Y2Si2O7 in the amorphous state, reaction Si-O + NH3 → Si-NH2 + H-O of one molecule with one Si-O bond, at one 1.61 Å bond of the attacked SiO4 unit, selected for low transition-state energy, the leaving O bound to 1 Si and 2 Y at 88° and 141° from the bond | PBE0-D3(BJ) on r²SCAN+rVV10 geometries (remark: not checked against measurements; a learned potential made the glass; other bonds change too; the search is unsure in glasses with a metal) | encounter complex energy relative to the infinitely separated molecule and glass: -0.80 eV
rutile GeO2 (P42/mnm), Zn on Ge's site, charge +1, spin 3/2, about C2h symmetry, nucleus: O with 2 Ge at 1.84 to 1.89 Å and 1 Zn at 1.95 Å, 2.53 Å from the atom with the most spin, mean of 2 alike | DD-PBE0 on HSE06 geometries | ¹⁷O isotropic hyperfine coupling constant: -10.9 MHz | ¹⁷O anisotropic hfi parameter (A∥ − a)/2: -11.1 MHz | ¹⁷O quadrupole coupling constant: 9.28 MHz | net spin within the atom's Voronoi cell: 0.200 electrons
clean InP(110) slab, surface In atom (bonded to 3 P, and to S of the adsorbate; 0.2 Å below the adsorbate-free surface's top heavy atom) beside the adsorbed product of the step H2S → SH* + H* (H2S dissociates at a bond to H), adsorbate coverage of 0.68 per nm² | HSE06 ΔSCF on r²SCAN+rVV10 geometries (remark: its lab check passed, but had no case like this; the product may have lower forms) | In 3d5/2 chemical shift referenced to the substrate's own In 3d5/2 line: -0.14 eV
elementary step SiHCl3* → Cl* + SiHCl2* on an Si-terminated MnP-type RhSi(011) slab (lattice setting b < a < c) carrying 12.6 preadsorbed Si per nm², slab cell with a surface area of 1.58 nm² | rev-vdW-DF2 (remark: this method missed its lab check on clean surfaces' barriers; the surface itself rearranges; the search may have missed a lower arrangement of the layer; the saddle is mainly another motion than the bond's breaking) | Ea,rev (from separately adsorbed products): 1.24 eV
Ta-containing Σ = 17 (530)[001] symmetrical tilt boundary in BCC Mo, on Mo sites, solute coverage 1.15 atoms/nm² | PBEsol + Landauer transport (remark: the same calculation in r2SCAN missed its lab check on pure metals' clean boundaries; may not be converged) | impurity-induced excess boundary resistance (resistance × area): 0.017 fΩ m² | resistance-area product: 0.828 fΩ m² | 1 − T̄ (T̄ = mean electron transmission probability): 50.6 % | area-normalized Landauer conductance: 0.6111 ×10¹⁵ S/m²
bare RuO2(110), ordered monolayer of the phosphonic acid C6H7O3P (R-PO(OH)2 → RPO3H* + H*, R = phenyl, H* on a surface anion), 2.55 molecules per nm², 1 per cell | rev-vdW-DF2 (remark: not checked against measurements; r2SCAN+rVV10's magnetism here may be an artefact) | work function of the surface without the monolayer: 5.68 eV
Ge(111), with one H on each top Ge atom, etch step (*Ge)GeH3 + HF(g) → *GeH + GeH3F(g) (HF breaking the last Ge-Ge back bond), 1.25 nm² cell | HSE06-D3(BJ)//r²SCAN+rVV10 with a ωB97M-V cluster correction (remark: not checked against measurements) | reactant adsorption energy (negative if bound): -0.15 eV | reaction energy from separated reactants to separated products: 0.15 eV | reaction energy from separated reactants to adsorbed products: -0.08 eV | desorption energy E_des of the volatile product: 0.23 eV
non-crystalline In–Ga–Zn oxide with [In]:[Ga]:[Zn] = 5:1:3, O atom (neighbours Ga at 1.82 Å (which has 4 O), Zn at 1.99 Å (4 O), In at 2.10 Å (5 O); 2.57 Å from the defect) at an O vacancy (charge +2; the missing O was bonded to 2 In and 1 Ga; nearest metals In at 1.4 Å, In at 2.5 Å, Zn at 2.9 Å, Ga at 3.0 Å and Zn at 3.3 Å) | DFT-r2SCAN (remark: not checked against measurements; a learned potential made the glass; includes a lasting rearrangement of the glass; without the cell's charged background, about 0.2 eV higher per unit of positive charge; with the core hole its sign may differ) | initial-state O 1s binding energy relative to the average for oxygen in the defect-free film: 0.07 eV | O 1s BE shift (initial state only, same atom, defective minus pristine): 0.57 eV
bare Si(111), with adatoms and rest atoms (2×2), C atom (in CH3; bonded to 3 H, and to Si of the surface; one of 2 alike) of reacted InMe3 (split into CH3In (on Si) and 2 × CH3 (on Si)), coverage 0.65 per nm² | PBEsol ΔSCF on r²SCAN+rVV10 geometries (remark: not checked against measurements; the real surface's full reconstruction is left out; other products may be lower) | C 1s core-level shift relative to C bonded to 3 H and In in gas-phase InMe3: -0.78 eV
amorphous As2Se3, one H2O molecule, at one cell's lowest site, centred 3.11 Å from the nearest atom of the undisturbed glass, closest contact H to Se 2.57 Å | r²SCAN+rVV10 (remark: not checked against measurements; a learned potential made the glass) | dissolution energy (referenced to the free gas, negative if favorable): -0.65 eV | zero-point energy (ZPE) contribution to the energy of solution: 0.06 eV
C-type Sc2O3, vacancy–F defect pair (v_Sc–F_O), most favourable atomic arrangement for each defect charge | DFT-HSE06 (remark: not checked against measurements) | min eig(Pij), elastic dipole tensor, q = -2, EF − E_VBM = 0 (positive for expansion): 5.5 eV | median eigenvalue of Pij for q = -2 and EF = Ev (positive = lattice expansion): 7.7 eV | maximum principal elastic dipole, charge -2, EF − E_VBM = 0 (positive for expansion): 13.9 eV
non-crystalline In–Ga–Zn oxide with [In]:[Ga]:[Zn] = 3:1:1, O atom (bonded to 3 In and 1 Ga; 3.73 Å from the defect) at an O vacancy with one H 2.9 Å away (charge -1; as H on metal; the missing O was bonded to 2 In, 1 Ga and 1 Zn; the metals nearest to the vacant site are Ga at 1.4 Å, In at 2.0 Å, In at 2.2 Å, Zn at 2.4 Å and Ga at 3.2 Å) | DFT-r2SCAN (remark: not checked against measurements; a learned potential made the glass; the structure isn't a minimum in HSE06; it may ionize in a larger cell; metals trap two of the electrons, and in HSE06 such forms are almost never as stable as charge +1; without the cell's charged background, about 0.2 eV higher per unit of positive charge; with the core hole its sign may differ) | initial-state O 1s binding energy relative to the average for oxygen in the defect-free film: 0.37 eV | O 1s BE shift (initial state only, same atom, defective minus pristine): -0.14 eV
t-ZrO2:Nd (P42/nmc) with 6.25% Nd on the cation sublattice and 1.56% charge-compensating V_O on the O sublattice, on a (001) polar-phase template at 0% epitaxial strain, in its own energetically favored orientation, one Zr30Nd2O63 quasirandom configuration | DFT-r2SCAN (remark: the same calculation in r2SCAN+rVV10 missed its lab check) | energy relative to the polar o-phase (Pca2_1) film: 10.7 meV per formula unit
beta-Si3N4 (#176), O–O defect pair (O_i–O_N), N site type: 3 × Si at mean 1.74 Å, spin polarization 1 μB at q = -2 and 0 μB at q = -3 | DFT-HSE06 (remark: one charge is never the lowest (negative U); such energies were too low in their lab check) | vertical photoionization energy for electron emission from charge state -3: 2.94 eV | vertical emission energy for radiative capture of a hole by the defect in charge state -3: 2.83 eV
SiO2(101) (α-cristobalite, 4.9 single silanols/nm²), band of the O-H stretch of weakly hydrogen-bonded OH bonded to Si (the higher in wavenumber of 2 such; 2 modes per cell) at the reacting site before the step O-H* + BCl3 → O-BCl2* + HCl, 1.6 nm² per periodic cell | DFT-PBEsol | mean internuclear distance r of the bonds taking part in the stretch: 0.979 angstrom
O diffusion along the Σ7 (0001) twist grain boundary in hcp Ru | DFT-PBEsol (remark: the same calculation in r2SCAN missed its lab check) | diffusion barrier of interstitial O along [3-1-20]: 1.39 eV | diffusion barrier of interstitial O along [-15-40]: 1.39 eV
BN (#216), primary knock-on nitrogen atom, primary knock-on atom with 4 bonds to B, initial kinetic energy 56.3 eV, directed along [0.32 -0.48 1], 26° from head-on with a bonded neighbor, aimed 0.6 Å wide of the N atom 4.4 Å ahead, one 184-atom simulation at 0 K | DFT-r2SCAN (remark: not checked against measurements) | stored energy of the relaxed damage: 15.37 eV
the reaction HI* → H* + I* on Ir(111) precovered with 2.9 CH2CHCH2 per nm², 1.03 nm² cell | optB88-vdW//rev-vdW-DF2 (remark: the same calculation in rev-vdW-DF2 missed its lab check on clean surfaces' barriers; any barrier to entering the layer is left out; no saddle, as the path falls straight to the products) | barrier along the proposed path, relative to the gas-phase reactant: -0.63 eV
non-crystalline In–Ga–Zn oxide with [In]:[Ga]:[Zn] = 2:3:1, O atom (neighbours Ga at 1.83 Å (which has 4 O), In at 2.07 Å (6 O), In at 2.21 Å (6 O)), defect-free, melt-quenched sample 3, broadened by 1 eV, energy scale aligned to the experimental peak of ZnO | LAK with a full core hole on r²SCAN geometries (remark: such values missed their lab check; a learned potential made the glass) | oxygen K-edge XAS onset (0.25 Mb cross-section threshold): 531.70 eV | center of mass of the O K-edge XAS spectrum between 528 and 548 eV: 538.62 eV | O K-edge XANES peak energy (peak 1 of 3): 533.5 eV | energy of the 2nd of 3 peaks in the O K-edge XANES: 538.8 eV | energy position of peak 3 of 3 in the O K-edge absorption spectrum: 546.3 eV
the reaction SiH3Cl* → SiH3* + Cl* on Si-terminated NiSi2(111) precovered with 7.8 CO per nm², 1.15 nm² cell | r²SCAN+rVV10//rev-vdW-DF2 (remark: the same calculation in rev-vdW-DF2 missed its lab check on clean surfaces' barriers; the layer has a lower arrangement that the search missed; the surface itself rearranges; counts from the reactant's rearranged layer; the top may be too high, as its layer is in a higher form than the reactant's; the layer is metastable; it binds differently on the clean surface) | change in transition-state energy from the clean surface, with both energies relative to the gas: 0.61 eV
surface obtained from bare a-InGaZnO4 by exchanging 3.4 O per nm² for 2 F apiece, removal of one surface atom as GaF3(g), 1.16 nm² slab cell | RPBE//r²SCAN+rVV10 (remark: not checked against measurements; a rebuilt layer, which a real surface needn't reach; an upper bound; one patch of a glass that a learned potential made) | E_rem, lowest value among the sites found, any ligands sourced from the surface: 4.34 eV
SiH2Cl2* → SiH2Cl* + Cl* step on a NiSi(111) slab with Ni/Si termination and 0.6 iPr-dad per nm² already adsorbed, 1.54 nm² cell, iPr-dad: 1,4-diisopropyl-1,4-diazabutadiene | RPBE//rev-vdW-DF2 (remark: not checked against measurements) | reaction energy relative to isolated adsorbed species, without coadsorbate interactions: -1.19 eV
interstitial H near the interface of Si3N4 on the polar faces of GaN, 2.5 Å into the GaN from interface 2, the N face, (000-1), of GaN against Si3N4, bonded to 1 N at charge +1, bonded to 2 Ga at charge -1 | TASK (remark: one site in one model; one charge is only metastable; the H stays a proton, with its electrons on the stack's own atoms; the same calculation in HSE06 missed its lab check) | thermodynamic charge-state transition energy (+1/0) from the valence band top of GaN: 3.15 eV
short-circuited metal-ferroelectric-metal capacitor with (001)-oriented Pca21 HfO2 and RuAl(110) electrodes, 8 cation planes thick, CsCl-type RuAl strained to fit the film, abrupt single-domain model, polarization counted from cubic fluorite, polarized from bottom to top, with one O moved from the film's outermost layer into the electrode at the top interface, one per 79 Å², neutral cell, planes counted from the interface that the polarization points away from | r²SCAN+rVV10 (remark: not checked against measurements) | defect-induced band-edge shift in cation plane 1 (referenced to EF): -0.04 eV | defect-induced band-edge shift in cation plane 2 (referenced to EF): -0.07 eV | defect-induced band-edge shift in cation plane 3 (referenced to EF): -0.10 eV | defect-induced band-edge shift in cation plane 4 (referenced to EF): -0.13 eV | defect-induced band-edge shift in cation plane 5 (referenced to EF): -0.18 eV | defect-induced band-edge shift in cation plane 6 (referenced to EF): -0.25 eV